{"formula": "hexagonal Zr", "sg": "P6_3/mmc", "case": "Mn hopping between interstitial positions", "xc": "DFT (r2SCAN)", "μ(Mn) in the lowest-energy state [μ_B]": 0, "defect relaxation volume in the ground state [Å3]": 12.8, "shortest Mn–Zr interatomic distance in the most stable configuration [Å]": 2.46}